Computed values

DFT-r2SCAN run on KTlHg2Sb2 [P-3m1] finished: elastic modulus C44 = 11.89 GPa, VRH Poisson's ratio = 0.266, longitudinal sound velocity vl (polycrystalline) = 2.400 km s⁻¹, speed of sound (shear waves, polycrystal) = 1.356 km s⁻¹, Debye temperature from elastic constants = 139.7 K